Calculated properties

hybrid DFT (HSE06) run on K₃CdF₆ (P2₁/c, monoclinic) finished: calculated minimum direct band gap = 0.62 eV
DFT (r2SCAN) run on CeCrS₃ (Pnma, orthorhombic) finished: calculated minimum direct band gap = 0.26 eV
hybrid DFT (HSE06) run on Sc₇V₉O₂₄ (P1, triclinic) finished: calculated minimum direct band gap = 2.55 eV
hybrid DFT (HSE06) run on ThZr₂F₁₂ (C2/m, monoclinic) finished: calculated minimum direct band gap = 8.13 eV, calculated E_gap with SO coupling = 8.10 eV, calculated minimum vertical band gap in the presence of SOC = 8.14 eV